First-principles data

crystal; space group; case; method; remark; electron effective mass m* [m₀]
monoclinic ordered WS₁.₂₅Se₀.₇₅; Cm, monoclinic; +1% uniaxial strain along [001]; PBE+D3(BJ); doubtful: the result may have an error that comes from the set-up or the analysis; 0.47